DFT results

Compound	Space group	System	Method	Remark	Directionally averaged hole effective mass (harmonic mean) [m₀]	observed
In2Sc3BN6	Pm	-	r2SCAN meta-GGA	doubtful	0.744	-
C12H4Cl4S4	P21/c, no. 14	P = 3 GPa	r2SCAN+D3(BJ)-ATM	-	4.489	-
Ga2Te3	I41md	-	r2SCAN meta-GGA	-	0.347	Ga2Te3 (α, cubic, F-43m): hole mass = 0.23 m_e
Cd2Pb4I11Br	Pm, no. 6	-	vdW-DF-C09	-	0.769	-
KMgBiI6	P312	+0.5% biaxial strain in the (0001) plane	r2SCAN+rVV10	doubtful	1.908	-
Mg2CdZn2Te5	I-4m2, no. 119	-	r2SCAN meta-GGA	-	0.351	-
AlGaV2O8	Cm, no. 8	-	DFT (PBEsol)	doubtful: two programs disagree under PBEsol	2.760	-
Mg2Hg3S5	I-4m2	-	PBEsol+D3(BJ)	doubtful: it relaxed to a cell whose proportions differ from the given one's by over 8%	0.509	-